DFT results

Calculations on the (1 0 1) orthorhombic SmMoFe₁₁ surface (Imm2, orthorhombic) with r²SCAN yield a specific surface energy of 2.16 J/m^2.
Calculations on the (1 0 1) monoclinic HfZr₄C₄ surface (C2/m, monoclinic) with r²SCAN yield a specific surface energy of 1.93 J/m^2.
With r²SCAN, we obtain for the (1 0 0) orthorhombic BaAu₃Sb surface (Cmcm, orthorhombic) (remark: perhaps lowered by a distortion) a specific surface energy of 0.57 J/m^2.
With r²SCAN, we obtain for the (101̄1) hexagonal Y₂MnRu₃ surface (P6₃/mmc, hexagonal) a specific surface energy of 1.84 J/m^2.